reaction WCl₅(NCO)⁺(g) → WCl₄(NCO)⁺(g) + Cl(g)
functional: ωB97M-V//ωB97X-D3(BJ)
remark: not checked against measurements
dissociation energy D_0: 0.53 eV

the gas-phase protolysis RuOF4 + HCl → RuOClF3 + HF
functional: r²SCAN-D4//ωB97X-D3(BJ)
remark: the same calculation in ωB97M-V missed its lab check on transition metals' reaction enthalpies
ΔHr(T = 298 K): -32.4 kJ/mol

gas-phase reaction AlH2(NEt2) → AlH2 + NEt2
functional: CCSD(T)//PBE0-D3(BJ)
remark: not checked against measurements
bond dissociation enthalpy (BDE) at 298 K: 397.8 kJ/mol

single-silanol-terminated (101) surface of α-cristobalite SiO₂ with a hydroxyl density of 4.9 nm⁻², etch step (*O)3SiF + HF(g) + MeOH(g) → (*O)2SiF2 + *OH + CH3OH(g) (HF breaking the Si-O back bond, with MeOH as the proton's relay), 1.63 nm² cell
functional: transition-state theory on HSE06-D3(BJ)//r²SCAN+rVV10
remark: r2SCAN+rVV10 missed its lab check on barriers; the products lie above the transition state
common logarithm of the rate coefficient in s⁻¹ for crossing the barrier from the adsorbed state at 25 °C: -16.0
common logarithm of the rate coefficient in s⁻¹ for crossing the barrier from the adsorbed state at 250 °C: -4.0
common logarithm of the rate coefficient in s⁻¹ for crossing the barrier from the adsorbed state at 600 °C: 2.3

the gas-phase abstraction NbH3Cp2 + H → NbH2Cp2 + H2
functional: ωB97X-D3(BJ)
length of the reacting Nb–H bond in the first reactant: 1.74 Å
Mayer bond order in reactant 1 of the Nb–H bond involved in the reaction: 0.85
Hirshfeld charge q_Nb in reactant 1: 0.41 e

adsorbate-free TiN(100), ordered monolayer of the carboxylic acid C13H10O2 (R-COOH → RCOO* + ½ H2, R = biphenyl-4-yl), 3.2 molecules per nm², 2 per cell
functional: optB88-vdW on rev-vdW-DF2 geometries
remark: this kind of calculation missed its lab check; such changes were mostly too negative; noisy by about 0.05 eV
ΔΦ: 0.15 eV

AlMe2Cl adsorbed on AlN(0001), with three F for every four top Al atoms, coverage 1.00 per nm², reacted: split into AlC2H6 (on Al and F) and Cl (on Al), 1 Al-Cl bond opened
functional: HSE06-D3//r²SCAN+rVV10
remark: not checked against measurements; the slab has an unscreened polarization field; counts from the monomer, though the vapour can be largely dimers; other products may be lower
reactive adsorption energy relative to the gas-phase molecule (negative = exothermic): -4.07 eV

insertion reaction ZrCl₄ + SiCl₂ → Zr(SiCl₃)Cl₃ in the gas phase
functional: collision-limit rate theory on ωB97M-V//ωB97X-D3(BJ)
remark: this method missed its lab check on rates; no saddle was found, and the real rate may be far lower; may be far slower at low pressure; the bond is only partly broken in the product
log10 per-collision reaction probability (upper bound, 100 °C, high-pressure limit): -0.3
log10 per-collision reaction probability (upper bound, 200 °C, high-pressure limit): -1.1
log10 per-collision reaction probability (upper bound, 300 °C, high-pressure limit): -1.7
log10 per-collision reaction probability (upper bound, 400 °C, high-pressure limit): -2.1

CCHC adsorbed on O-precovered Ru(0001) with 3.9 O atoms per nm², 1.02 nm² cell
functional: rev-vdW-DF2
smallest bond length between C of the adsorbate and Ru of the surface: 2.00 Å
C–C bond length in the adsorbate: 1.45 Å
length of the C–H bond in the adsorbed state: 1.09 Å

amorphous InGaZnO4 of low density (4.75 g/cm³), O atom (bonded to 2 In and 1 Ga; to 3 In and 1 Ga without the defect; 2.69 Å from the defect) at an O vacancy holding two H (charge 0; as two H on metals; the missing O was bonded to 2 In and 1 Ga; nearest metals Ga at 1.9 Å, In at 2.3 Å, In at 2.3 Å, In at 3.5 Å and Zn at 4.0 Å)
functional: r2SCAN
remark: not checked against measurements; a learned potential made the glass; with the core hole its sign may differ
O 1s XPS binding energy shift (initial-state approximation) referenced to the mean of all O sites in the defect-free film: -0.65 eV
initial-state oxygen 1s core-electron binding energy minus that of the same atom without the defect: -0.19 eV

CH₃C(N)NC(CH₂)CH₂O adsorbed on the Cu(111) surface
functional: rev-vdW-DF2
remark: this method missed its lab check
E_f (vs. CH₄(g), H₂O(g), NH₃(g), H₂(g)): 6.93 eV

the reaction SiBrI2* → SiBrI* + I* on Si-terminated C54-TiSi2(111)
functional: rev-vdW-DF2
Si-I bond length in the transition state (breaking bond): 3.24 Å
abs(ν_imag) at the TS, rigid slab: 30 1/cm
net Bader charge on the adsorbate in the activated complex: -0.58 e
ZPE correction to Ea,fwd: -0.01 eV

one palladium atom on a free-standing, defect-free hexagonal BN monolayer
functional: HSE06+rVV10 on r²SCAN+rVV10 geometries
remark: the same calculation in r2SCAN+rVV10 missed its lab check
adsorption energy at the most stable site, relative to the isolated atom (positive = bound): 0.99 eV
transition-state energy for penetration relative to the free atom: 6.58 eV

hydroxylated α-Al₂O₃(0001) surface with 15.3 bridging OH groups per nm², band of the Al-O stretch of OH bonded to two Al (2 modes per cell) at the reacting site before the step O-H* + O-MoF5* → (O)2MoF4* + HF (earlier: MoF6 binds at O-H and loses F as HF), 1.4 nm² cell
functional: PBEsol
remark: not checked against measurements; less sure, as it couples to atoms that were held; rough, from few k-points
integrated IR absorption intensity per cell, summed over both in-plane polarisations: 190 km/mol

gas-phase dissociation FeCp(CO)2 → Fe(CO)2 + Cp
functional: ωB97M-V//ωB97X-D3(BJ)
remark: not checked against measurements
ΔE_diss(0 K): 3.83 eV

gas-phase reaction BF2Cl → BFCl + F
functional: a collision-limit estimate on r²SCAN-D4//PBE0-D3(BJ)
remark: not checked against measurements
log₁₀ of the upper-bound high-pressure-limit rate coefficient in s⁻¹ at 200 °C: -57.8
log₁₀ of the upper-bound high-pressure-limit rate coefficient in s⁻¹ at 300 °C: -44.7
log₁₀ of the upper-bound high-pressure-limit rate coefficient in s⁻¹ at 400 °C: -35.4